DFT results

| crystal | symmetry | functional | result |
|---|---|---|---|
| KSnBr3 | Cmcm | r²SCAN+rVV10 | calculated least direct gap 2.47 eV; calculated band gap with spin-orbit coupling 2.16 eV |
| K2CeS3 | #12 | HSE06 hybrid DFT | calculated least direct gap 2.43 eV; calculated band gap with spin-orbit coupling 2.35 eV |
| NaLi2Tl3Br6 | #12 | HSE06 hybrid DFT | calculated least direct gap 3.37 eV; calculated band gap with spin-orbit coupling 2.84 eV; calculated least direct gap with spin-orbit coupling 3.18 eV |
| RaPb2(CO3)2F2 | #166 | HSE06 hybrid DFT | calculated least direct gap 5.42 eV; calculated band gap with spin-orbit coupling 5.00 eV; calculated least direct gap with spin-orbit coupling 5.03 eV |
| K2Hg(SO4)2 | #166 | HSE06 hybrid DFT | calculated least direct gap 3.31 eV; calculated band gap with spin-orbit coupling 3.26 eV; calculated least direct gap with spin-orbit coupling 3.26 eV |
| C19H15ClN2O | P-1 | HSE06 hybrid DFT | calculated least direct gap 3.02 eV; calculated band gap with spin-orbit coupling 3.02 eV |
| Na2Cu(OH)4 | #33 | HSE06 hybrid DFT | calculated least direct gap 4.41 eV |
| BaHI3O9 | P21/c | r2SCAN meta-GGA | calculated least direct gap 3.93 eV; calculated band gap with spin-orbit coupling 3.77 eV |
| C23H30O9 | P1 | HSE06 hybrid DFT | calculated least direct gap 5.02 eV; calculated band gap with spin-orbit coupling 4.99 eV |
| Zr2ON2 | #1 | HSE06 hybrid DFT | calculated least direct gap 2.77 eV; calculated band gap with spin-orbit coupling 2.75 eV |
| antiperovskite Ca3BiN | #221 | GW (G0W0@r²SCAN) | calculated least direct gap 1.41 eV; quasiparticle weight at valence top 0.75; quasiparticle weight at conduction bottom 0.77; calculated band gap with spin-orbit coupling 1.07 eV; calculated least direct gap with spin-orbit coupling 1.07 eV |
| Cd2SnAs4 | Pnma | HSE06 hybrid DFT | calculated least direct gap 0.79 eV; calculated band gap with spin-orbit coupling 0.72 eV; calculated least direct gap with spin-orbit coupling 0.78 eV |